| compound | symmetry | system | theory | remark | result |
|---|---|---|---|---|---|
| interstitially incorporated Cu in amorphous W<sub>50</sub>Si<sub>20</sub>N<sub>30</sub> | - | relaxed from the largest voids, site-averaged | r2SCAN | this method missed its lab check; a learned potential made the glass; the glass settled further at some sites; other atoms move most in some hops; single hops understate the barrier to diffusion | lowest hopping barrier (single jump) 1.03 eV; formation energy of the saddle-point configuration of the lowest-barrier hop, with μ_Cu = E(bulk Cu) 1.72 eV |
| initially bare Mo(110), after adsorbing 3.6 Br per nm² | - | reaction 1/2 Br2(g) → Br(surface), 0.84 nm² cell | RPBE//r2SCAN+rVV10 | r2SCAN+rVV10 missed its lab check | average reaction energy from zero to this coverage -2.35 eV; average ΔE of reaction over the coverage range from 1.2 per nm² to the present coverage -2.36 eV |
| threefold-coordinated Ga atom with one dangling bond and three N neighbours, near the interface between SiO<sub>2</sub> and the polar faces of GaN | - | 0.7 Å into the GaN from interface 1, the Ga face, (0001), of GaN against SiO2, total charge 0, reaction: Ga• + H2 → Ga-H + H | HSE06 | one path at one site in one model; the released atom ends up bonded, not free; an end point may not be fully relaxed; not checked against measurements | energy change from the isolated neutral dangling bond and gaseous H<sub>2</sub> to the initial state 0.08 eV; energy of the transition state with respect to the neutral dangling bond plus free H<sub>2</sub> 1.00 eV; final-state energy relative to the isolated neutral dangling bond and gas-phase H<sub>2</sub> 0.74 eV; ΔE of reaction, isolated reactants to isolated products 1.24 eV |
| addition reaction MoO<sub>2</sub>I<sub>2</sub> + CH<sub>3</sub>OH → MoO(CH<sub>3</sub>O)(OH)I<sub>2</sub> in the gas phase | - | - | transition-state theory with Eckart tunneling on ωB97M-V//ωB97X-D3(BJ) | not checked against measurements; may be far slower at low pressure | log10 of the reaction efficiency k/k<sub>coll</sub> at 100 °C in the high-pressure limit -14.9; log10 of the reaction efficiency k/k<sub>coll</sub> at 200 °C in the high-pressure limit -13.0; log10 of the reaction efficiency k/k<sub>coll</sub> at 300 °C in the high-pressure limit -11.7; log10 of the reaction efficiency k/k<sub>coll</sub> at 400 °C in the high-pressure limit -10.8 |
| monoclinic hafnia | - | H<sub>i</sub>-S<sub>O</sub> complex, charge +3, at a 3-fold site of O, C1 symmetry, local vibrational mode: the highest of 2, mainly a stretch of O-H | HSE06 at r2SCAN's lattice | - | harmonic vibrational frequency 3579 cm-1 |
| pseudomorphic Ru on Mo(100) | - | - | RPBE | the same calculation in r2SCAN+rVV10 missed its lab check on wetting | ΔE per atom for adding monolayer 1 from unstrained bulk metal (< 0 for wetting) -0.47 eV; energy change per atom on transferring metal from its unstrained bulk to monolayer 2 0.88 eV; energy change per atom on transferring metal from its unstrained bulk to monolayer 3 0.47 eV; excess surface energy of the monolayer-covered substrate over the bare substrate, bulk-metal reference -0.75 J/m²; E<sub>b</sub> per atom at 1 ML vs. free atoms (positive = bound) 6.45 eV; energy per atom to bury the first monolayer beneath the top substrate layer 0.84 eV |
| non-crystalline In–Ga–Zn oxide with [In]:[Ga]:[Zn] = 1:3:6 | - | O atom (bonded to 2 Ga and 2 Zn; 3.26 Å from the defect) at interstitial H (charge -1; as a hydroxyl; nearest metals Ga at 2.3 Å, Zn at 2.4 Å, Zn at 2.7 Å, Zn at 2.8 Å and In at 3.0 Å) | LAK on r2SCAN geometries | such values missed their lab check; a learned potential made the glass; metals trap two of the electrons, and in HSE06 such forms are almost never as stable as charge +1 | ¹⁷O quadrupolar coupling constant C_Q -2.44 MHz |
| am-InGaZnO<sub>4</sub> | - | O atom (of a hydroxyl; neighbours Ga at 2.02 Å (which has 6 O), In at 2.23 Å (5 O), In at 2.48 Å (5 O); H at 0.981 Å; 0.98 Å from the defect) at interstitial H (charge +1; as a hydroxyl; nearest metals In at 2.3 Å, Ga at 2.4 Å, In at 2.5 Å, Ga at 2.6 Å and Ga at 2.9 Å) | HSE06 ΔSCF on r2SCAN geometries | a learned potential made the glass; without the cell's charged background, about 0.2 eV higher per unit of positive charge | O 1s core-level binding energy shift relative to the O average in the defect-free film 1.31 eV |
| vacuum-separated ZrO<sub>2</sub> (101) slab containing 6 cation planes and constructed from the tetragonal structure (space group P42/nmc) | - | indices referred to a 3.6 × 3.6 × 5.2 Å cell, clean surfaces, 2 Al substituting for Zr and 1 O vacancy per 45 Å² surface cell, dopants in the second cation layer from the surface | one-shot HSE06 on r2SCAN+rVV10 orbitals and geometries | not checked against measurements; the k-mesh can miss a band edge | ionisation energy I for the face near the dopant sites 7.12 eV; far-side ionization potential (IP) 7.89 eV; EA (surface nearest the dopants) 2.34 eV; electron affinity χ on the far side of the film 3.11 eV; calculated bandgap (counting any surface states) 4.78 eV |
| elementary step Ru(CH<sub>3</sub>NC(CH<sub>3</sub>)NCH<sub>2</sub>)(ads) → Ru(ads) + CH<sub>3</sub>NC(CH<sub>3</sub>)NCH<sub>2</sub>(ads) on the Ru(10-15) surface | - | - | harmonic transition-state theory on optB88-vdW//rev-vdW-DF2 | the same calculation in rev-vdW-DF2 missed its lab check on barriers; the barrier may be too low, as DFT didn't follow the whole path | log10 of the forward rate coefficient in s⁻¹ at 200 °C 5.2; log10 of the forward rate coefficient in s⁻¹ at 300 °C 6.5; log10 of the forward rate coefficient in s⁻¹ at 400 °C 7.4; 300 °C reverse rate constant per site at unit coverages, log10(k/s⁻¹) 5.9 |
| the aqueous cleavage of the Si-O bond of Si(OH)3-OSi(OH)3 (a cluster model of SiO2) by HCl | - | 3 further explicit waters, etchant at 1 mol/L, its parts already together, associative path | ωB97M-V/SMD//B3LYP-D4 | this method missed its lab check | Gibbs free energy barrier at 25 °C (largest rise from the reactants or any preceding minimum) 79.6 kJ/mol; log10 k (Eyring, per bond, k in s⁻¹, 25 °C, 1 M preassociated etchant) -1.2 |
| α-cristobalite SiO2(101) with 4.9 single silanols per nm² | - | reaction O-H* + Ta(NMe2)5 → O-Ta(NMe2)4* + HNMe2 (first ligand exchange), 1.63 nm² cell | r2SCAN+rVV10 | - | change in the pre-reaction adsorption energy on including ZPE 0.01 eV; change in zero-point energy from the separated reactants to the separated products -0.01 eV |
| interstitially incorporated Cu in amorphous MgSiO<sub>3</sub> | - | E<sub>F</sub> at midgap | r2SCAN | not checked against measurements; a learned potential made the glass | most stable charge state 1 e |
| amorphous gallium zinc oxide with an atomic Ga:Zn ratio of 5:1 | - | nearest metal to an H on metal at an O vacancy holding one H (charge -1; with two electrons trapped on metals) | LAK ΔSCF on r2SCAN geometries | not checked against measurements; a learned potential made the glass; most sites are probably less stable than at charge +1 | dispersion (1 s.d.) of gallium 2p core-level shifts among the 4 such sites occupied by gallium 0.22 eV |
| Si2CN4 | Aea2 | Ga on Si's site | r2SCAN with HSE06 band edges | a further charge may be stable; this method missed its lab check | most positive thermodynamically stable charge state 0.00 e; q<sub>min</sub> (lowest stable charge state) -1 e |
| SiHCl<sub>2</sub>(ads) → SiHCl(ads) + Cl(ads) on Si-terminated NiSi<sub>2</sub>(111) | - | - | rev-vdW-DF2 | this method missed its lab check | intrinsic activation energy of the surface step, from the adsorbed reactant 0.71 eV |
| tetragonal (P42/nmc) HfO2 with Zr on 50% of the cation sites, with the dopants filling adjacent cation planes in turn, normal to the polar phase's c axis | - | stress-free, Hf16Zr16O64 cell | r2SCAN+rVV10 | - | smallest of the three pseudocubic lattice parameters 5.064 Å; pseudocubic lattice parameter b<sub>pc</sub>, with a<sub>pc</sub> ≤ b<sub>pc</sub> ≤ c<sub>pc</sub> 5.064 Å; longest pseudocubic lattice parameter 5.188 Å |
| Mo self-diffusion along the coincidence interface of Mo(110) with Ta-terminated WC-type TaN(0001) | - | 15:14 lattice match, 0.4° rotation, strains of 1.4% and -0.7% in TaN | r2SCAN | this method missed its lab check; an idealized interface; metastable, as the host can rebuild around the defect | formation energy of the Mo self-interstitial atom (SIA) 5.35 eV |
| ZnEt2 adsorbed on bare MgO(100) | - | non-dissociative adsorption, θ = 0.71 nm⁻² | HSE06-D3//r2SCAN+rVV10 | not checked against measurements | electronic adsorption energy ΔE<sub>ads</sub>, exothermic negative -1.19 eV |
| gaseous AgCl(N2) | - | name: chloro(dinitrogen)silver | binary-encounter-Bethe (BEB) theory on Hartree-Fock orbitals with an ωB97M-V threshold | not checked against measurements; Hartree-Fock's electronic state may differ from DFT's | electron-impact ionisation rate coefficient for Maxwellian electrons at kT = 2 eV 3.9e-16 m³/s; electron-impact ionisation rate coefficient for Maxwellian electrons at kT = 3 eV 2.8e-15 m³/s; electron-impact ionisation rate coefficient for Maxwellian electrons at kT = 5 eV 1.6e-14 m³/s; electron-impact ionisation rate coefficient for Maxwellian electrons at kT = 10 eV 7.9e-14 m³/s |
| a-Al<sub>2</sub>O<sub>3</sub>/a-InGa<sub>3</sub>Zn<sub>2</sub>O<sub>8</sub> interface with a nearby oxygen vacancy | - | 1.2 Å into the amorphous Al2O3 from interface 1, total charge 0, reaction: the O vacancy + H2 → 2 H on its cations | r2SCAN + transition-state theory with a kT/h prefactor | one path at one site in one model; not checked against measurements | log10 of the ZPE-corrected forward rate constant in s⁻¹ at 125 °C 6.3; log10 of the ZPE-corrected forward rate constant in s⁻¹ at 400 °C 9.3 |
| isolated neutral Cl–Co atom pair | - | lowest-energy spin-unrestricted solution found | scalar-relativistic r2SCAN | - | N↑ − N↓ at 0.2 Å separation 0.00; N↑ − N↓ at 0.25 Å separation 0.00; N↑ − N↓ at 0.3 Å separation 4; N↑ − N↓ at 0.35 Å separation 0.00; N↑ − N↓ at 0.4 Å separation 0.00; N↑ − N↓ at 0.45 Å separation 0.00 |
| reaction intermediate of RhCl(PF3)2 + Al(CH3)3 → Rh(CH3)(PF3)2 + Al(CH3)2Cl (ligand exchange, gas phase) | - | singlet, with both the old and the new bonds | ωB97X-D3(BJ) | - | S − S(separated reactants) at 298 K and 1 bar -189.6 J/(mol K); d(Rh–Al) of the additional bond between the reactants 2.63 Å; MBO(Rh–Al) for the additional bond between reactants 1 and 2 0.26; net charge of the first reactant fragment from Hirshfeld population analysis 0.07 e |
| amorphous Al2O3 with 7.2 OH per nm² | - | reaction O-[C2H5]* + MoO2Cl2 → O-MoO2Cl* + [C2H5]Cl at a full inhibitor layer of iodoethane (bound by EtI + H* → C2H5* + HI; 4.5 per nm²), 1.11 nm² cell | ωB97M-V//r2SCAN+rVV10 | not checked against measurements; from a constrained structure, not a true saddle; one patch of a glass that a learned potential made; the slab has a lower form | ΔE<sub>TS</sub> (vs. separated reactants) 0.83 eV; activation barrier from the adsorbed state 1.90 eV |
| decomposition of surface-bound SiCl<sub>2</sub>CH<sub>3</sub> to surface-bound CH<sub>3</sub> and SiCl<sub>2</sub> on silicon-terminated CoSi<sub>2</sub>(111) | - | - | r2SCAN+rVV10//rev-vdW-DF2 | the same calculation in rev-vdW-DF2 missed its lab check | intrinsic activation energy of the surface step, from the adsorbed reactant 0.79 eV |
| B3 Cl1 La2 | P-6m2 | r2SCAN-relaxed structure | HSE06 + Boltzmann transport with a constant mean free path | the same calculation in r2SCAN missed its lab check; the mean Hall coefficient's sign depends on the scattering that is assumed | normal Hall coefficient at 295 K (low field along a, negative for n-type conduction) 1.65 ×10⁻¹⁰ m³/C; low-field ordinary R<sub>H</sub> (295 K, H ∥ c) 10.8 ×10⁻¹⁰ m³/C; ordinary R<sub>H</sub> at 295 K (low-field limit, directional average, negative if electron-like) 4.70 ×10⁻¹⁰ m³/C |
| clean m-ZrO<sub>2</sub>(-111) | - | surface O atom (bonded to 3 Zr, and to Mo of the adsorbate; 0.9 Å below the adsorbate-free surface's top heavy atom) beside intact adsorbed MoO2Cl2, 0.75 nm⁻² coverage | r2SCAN+rVV10 | at best metastable, as a reacted form is lower | shortest O–Zr bond length 2.13 Å; largest bond length d(O–Zr) 2.24 Å; interatomic distance of the O-Mo bond (substrate to adsorbate) 2.41 Å |
| breaking of the Si-C bond by H2O attack on SiF<sub>3</sub>-CH<sub>3</sub> (a molecular model of low-k organosilicate) in aqueous media | - | associative pathway in pure water, 4 extra explicit H2O | ωB97M-V/C-PCM//B3LYP-D4 | this method missed its lab check | free energy of the pre-reaction complex with respect to the isolated reactants at 25 °C 35.6 kJ/mol; activation free energy from the separated reactants to the first transition state (Si–O bond formation) at 25 °C 47.3 kJ/mol; G(first intermediate, adduct) − G(separated reactants) at 25 °C 37.5 kJ/mol; Gibbs free energy of the second transition state (H transfer) relative to the separated reactants at 25 °C 45.0 kJ/mol; ΔG of the second intermediate vs. separated reactants (adduct, 25 °C) 47.7 kJ/mol; Gibbs energy of the third transition state relative to the separated reactants (Si-C breaks and H transfer, 25 °C) 159.7 kJ/mol |
| amorphous gallium zinc oxide with an atomic Ga:Zn ratio of 1:2 | - | Ga atom (bonded to 4 O; 3.92 Å from the defect) at an O vacancy (charge +2; the missing O was bonded to 4 Zn; nearest metals Zn at 2.1 Å, Zn at 2.4 Å, Zn at 2.5 Å, Zn at 2.9 Å and Ga at 3.0 Å) | r2SCAN | such values missed their lab check; a learned potential made the glass; includes a lasting rearrangement of the glass | ⁷¹Ga C_Q 22.1 MHz; quadrupole asymmetry parameter η 0.26 |
| Si–N bond-breaking reaction between HF and Si(NH<sub>2</sub>)<sub>2</sub>-NH in the Si3N4 model ring Si(NH<sub>2</sub>)<sub>2</sub>NH(SiH<sub>2</sub>NH)<sub>2</sub> under aqueous conditions | - | 3 extra explicit H2O, [etchant] = 1 M, associative pathway | ωB97M-V/SMD//B3LYP-D4 | this method missed its lab check | electronic complexation energy (reactant complex minus separated reactants) -65.9 kJ/mol; electronic energy of the first transition state (Si-F bond formation) relative to the separated reactants -47.7 kJ/mol; relative electronic energy of the first intermediate (adduct, separated reactants = 0) -106.0 kJ/mol; E<sub>el</sub>(TS2, H transfer) − E<sub>el</sub>(separated reactants) -56.0 kJ/mol; electronic energy of the second reaction intermediate (adduct) measured from the reactants at infinite separation -56.0 kJ/mol; E<sub>elec</sub>(TS3, H transfer) − ΣE_elec(isolated reactants) -39.5 kJ/mol |
| gas-phase dissociative electron attachment e⁻ + SnCl3(OtBu) → SnCl2(OtBu)⁻ + Cl | - | - | B2GP-PLYP-D3(BJ)//ωB97X-D3(BJ) | not checked against measurements | thermochemical onset at 0 K -0.22 eV |
| Ir(111) surface reaction Cp → cyclo[CCHCHCHCH] + H (all species adsorbed) | - | - | rev-vdW-DF2 | not checked against measurements | ΔE<sub>r</sub> (each adsorbed species calculated separately) 0.60 eV |